Simulation summary

r2SCAN predicts that a S dopant on an O site (S_O) in hexagonal copper gold oxide CuAuO2 (space group P6_3/mmc) (1 out of 16) has a density of states within about 0.4 eV of the Fermi energy of 0.376 states/eV per atom, a spin polarization near EF of -7.97 %, a net magnetic moment of the simulation cell (spin only) of 12.91 μB and a maximum atom-resolved spin moment of 0.902 μB.
rVV10 gives ZrTe3 (space group P21/m) a density of states within about 0.4 eV of the Fermi energy of 0.338 states/eV per atom.
r2SCAN gives hexagonal Sr-Pt-Ga compound SrPtGa (space group P-6m2) a density of states within about 0.4 eV of the Fermi energy of 0.602 states/eV per atom.
r2SCAN gives neutral Ge on the Ga site (Ge_Ga) (site 3 of 3) in tetragonal barium zinc gallium germanide Ba2ZnGa4Ge3 (space group P-4m2) (30-atom supercell) a density of states within about 0.4 eV of the Fermi energy of 0.273 states/eV per atom.
r2SCAN predicts that tetragonal zirconium germanide Zr2Ge (space group I4/mcm) has a density of states within about 0.4 eV of the Fermi energy of 0.516 states/eV per atom.
HSE06 predicts that neutral Zn on the Al site (Zn_Al) in monoclinic Ca-Zn-Al compound CaZnAl (space group C2/m) (36-atom supercell) has a density of states within about 0.4 eV of the Fermi energy of 0.384 states/eV per atom.
SG4 gives a neutral vacancy on the Ge sublattice (V_Ge) in rhombohedral copper germanide Cu5Ge (space group R32) (24-atom supercell) a density of states within about 0.4 eV of the Fermi energy of 0.308 states/eV per atom.
SG4 gives tetragonal W-Ir-Rh-Ni compound W2IrRhNi8 (space group P-4m2) a density of states within about 0.4 eV of the Fermi energy of 1.057 states/eV per atom.
HISS predicts that a Ga dopant on a Zn site (Ga_Zn) in orthorhombic yttrium zinc nitride Y3ZnN (space group Pnma) (1 out of 8) (remark: doubtful: the average over energy may be far from the value at the Fermi level itself, and can even change the other way) has a density of states within about 0.4 eV of the Fermi energy of 0.205 states/eV per atom.
HSE03 predicts that an Ag dopant on a Mn site (Ag_Mn) in Heusler SnCo2Mn (doped with 25% silver) has a density of states within about 0.4 eV of the Fermi energy of 0.437 states/eV per atom, a spin polarization near EF of -51.11 %, a net magnetic moment of the simulation cell (spin only) of 26.44 μB and a maximum atom-resolved spin moment of 4.120 μB.
HSE06 predicts that a Hf dopant on a Zr site (Hf_Zr) in hexagonal scandium zirconium sulfide Sc2ZrS3 (space group P6_3/mmc) (1 out of 6) (remark: doubtful: the cells may differ in a second way, such as a distortion that only some of them made, so their differences needn't come from the stated change) has a density of states within about 0.4 eV of the Fermi energy of 0.270 states/eV per atom.
optB88-vdW predicts that a Tl dopant on an In site (Tl_In) in tetragonal lanthanum indium germanide La3In4Ge (space group I4/mcm) (1 out of 16) (remark: doubtful: the cells may differ in a second way, such as a distortion that only some of them made, so their differences needn't come from the stated change) has a density of states within about 0.4 eV of the Fermi energy of 0.656 states/eV per atom.
HSE06 predicts that neutral Pt on the Si site (Pt_Si) (9-fold site) in rhombohedral platinum nickel silicide Pt2NiSi4 (space group R-3m) (28-atom supercell) has a density of states within about 0.4 eV of the Fermi energy of 0.276 states/eV per atom.
N12 predicts that a Co dopant on a Ni site (Co_Ni) (next to 9 Ni and 3 Pd) in rhombohedral Pt-Pd-Ni compound PtPdNi2 (space group R-3m) (doped with 6.25% cobalt) has a density of states within about 0.4 eV of the Fermi energy of 1.513 states/eV per atom, a spin polarization near EF of -42.51 %, a net magnetic moment of the simulation cell (spin only) of 13.27 μB and a maximum atom-resolved spin moment of 1.831 μB.
PBEsol predicts that neutral Mo on the Ta site (Mo_Ta) (site 2 of 4) in monoclinic Ta-Mo compound Ta7Mo (space group P2/m) (32-atom supercell) has a density of states within about 0.4 eV of the Fermi energy of 1.172 states/eV per atom.
HSE06 gives a neutral Ga vacancy (14-fold site) in YCo4Ga8 (space group I4/mmm) (26-atom cell) a density of states within about 0.4 eV of the Fermi energy of 0.377 states/eV per atom.
PBEsol gives a neutral vacancy on the Ca sublattice (V_Ca) (8-fold site) in monoclinic calcium platinum germanide Ca2PtGe2 (space group C2/m) (30-atom supercell) a density of states within about 0.4 eV of the Fermi energy of 0.481 states/eV per atom.
HSE06 gives a Si dopant on a Ga site (Si_Ga) in cubic ruthenium cobalt gallium germanide RuCoGaGe (space group F-43m) (1 out of 8) a density of states within about 0.4 eV of the Fermi energy of 0.386 states/eV per atom.
PBEsol gives Ir substituting for Pt in PtNiAl3 (space group P3m1) (1 in 6) a density of states within about 0.4 eV of the Fermi energy of 0.251 states/eV per atom.
AM05 predicts that an Au dopant on an Ir site (Au_Ir) in tetragonal Zr-Ta-Ir compound ZrTaIr2 (space group P4/mmm) (1 out of 16) has a density of states within about 0.4 eV of the Fermi energy of 0.751 states/eV per atom.
r2SCAN+SOC predicts that monoclinic Nb2Hf2CN2 (space group C2) has a density of states within about 0.4 eV of the Fermi energy of 0.396 states/eV per atom.
PBEsol predicts that SrPd6Si4 (space group P-6m2) has a density of states within about 0.4 eV of the Fermi energy of 0.377 states/eV per atom.
rVV10 predicts that monoclinic ReMo4S9Te (space group Cm) has a density of states within about 0.4 eV of the Fermi energy of 0.495 states/eV per atom, a spin polarization near EF of 4.72 % and a maximum atom-resolved spin moment of 0.288 μB.
r2SCAN+rVV10 gives a neutral vacancy on the Ge sublattice (V_Ge) in rhombohedral manganese nickel germanide Mn2Ni3Ge (space group R-3m) (24-atom supercell) a density of states within about 0.4 eV of the Fermi energy of 0.625 states/eV per atom, a spin polarization near EF of -31.36 %, a net magnetic moment of the simulation cell (spin only) of 37.16 μB and a maximum atom-resolved spin moment of 4.077 μB.
HSE06 gives a neutral vacancy on the Y sublattice (V_Y) (17-fold site) in monoclinic Y-Zn-Al compound Y3Zn9Al2 (space group C2/m) (28-atom supercell) a density of states within about 0.4 eV of the Fermi energy of 0.404 states/eV per atom.
r2SCAN+D3(BJ) predicts that a N dopant on an O site (N_O) (next to 2 Ta) in tetragonal strontium tantalum niobium oxide Sr2TaNb4O9 (space group P4/mmm) (1 out of 18) has a density of states within about 0.4 eV of the Fermi energy of 0.164 states/eV per atom.
LDA predicts that AgCl4 (space group C2/m) has a density of states within about 0.4 eV of the Fermi energy of 0.422 states/eV per atom.
PBEsol gives a F dopant on an O site (F_O) in rutile vanadium(IV) oxide (1 out of 16) a density of states within about 0.4 eV of the Fermi energy of 0.505 states/eV per atom, a spin polarization near EF of 69.90 %, a net magnetic moment of the simulation cell (spin only) of 8.934 μB and a maximum atom-resolved spin moment of 1.009 μB.
LDA predicts that 2H-niobium(IV) selenide (space group P6_3/mmc) has a density of states within about 0.4 eV of the Fermi energy of 0.740 states/eV per atom.
OFR2 gives tetragonal Ti-Au compound TiAu2 (space group I4/mmm) a density of states within about 0.4 eV of the Fermi energy of 0.558 states/eV per atom, a spin polarization near EF of 40.92 % and a maximum atom-resolved spin moment of 0.393 μB.
r2SCAN gives a neutral vacancy on the Pt sublattice (V_Pt) (next to 8 Mg and 4 Pt) in monoclinic Mg-Pt-Au compound Mg6Pt5Au (space group P2/m) (24-atom supercell) a density of states within about 0.4 eV of the Fermi energy of 0.265 states/eV per atom.
r2SCAN+SOC gives trigonal Rh-Pd compound Rh2Pd (space group P-3m1) a density of states within about 0.4 eV of the Fermi energy of 1.524 states/eV per atom.